Calculated properties

Formula; Symmetry; Case; Functional; Remark; Result
La8Te; P-62m; shear strain of +1.5% between the [11-20] and [1-100] directions; DFT (PBEsol); -; "mean distance to the nearest neighbour 3.371 Å; shortest distance from Te to its first shell of neighbours 3.221 Å; longest distance from Te to its first shell of neighbours 3.828 Å"
Ga2Al3P4As; Imm2; -; MACE-MPA-0 (machine-learned potential); -; lowest optical phonon at the zone centre (negative if imaginary) 79.78 cm⁻¹
TiRu2NbO8; Cmmm; -; DFT (PBEsol); -; net moment 0.1 μB/atom
K2CoNiF6; P4/mmm; (001)-plane biaxial strain: +0.5%; MACE-MPA-0 (machine-learned potential); -; volume 14 Å³/atom
trirutile CoTa2O6; -; ε_[100] = +1.5%, uniaxial; DFT (PBEsol); -; "largest spin moment on one atom 2.550 μB; energy relative to the unstrained cell 0.952 meV/atom; uniaxial stress, positive in tension 1.928 GPa"
TaVSe5; Pm; -; rev-vdW-DF2; -; computed band gap 0.2 eV
ordered Mg0.75Zn0.25O; Pm-3m; (001)-plane biaxial strain: +1%; rigid-ion Morse (force field); without LO-TO splitting; top optical phonon 653 cm-1
ordered Ge0.75Si0.25O2; C2/m; ε_[001] = -2.4%, uniaxial; DFT (r2SCAN); -; "lattice constant a 8.795 Å; lattice constant b 5.677 Å; lattice constant c 4.258 Å; density 5.842 g/cm³; mean distance to the nearest neighbour 1.820 Å; shortest distance from Ge to its first shell of neighbours 1.852 Å"
Na3Ag2F5; I4/mmm; -; DFT (PBEsol); -; energy of formation -2.0 eV/atom
CoAg2Al2; R-3m; spins alternating (11-20) planes; WC; -; "density of states within about 0.4 eV of the Fermi level 0.580 states/eV per atom; largest spin moment on one atom 0.018 μB"
Fe3Pd; R-3m; lattice fixed to that of Fe3Co; WC; -; net moment 1.8 μB/atom
Si2GeN4; P21/m; +2% uniaxial strain along [100]; DFT-LDA; -; "longest distance from Ge to its first shell of neighbours 1.851 Å; mean transverse strain -0.560 %"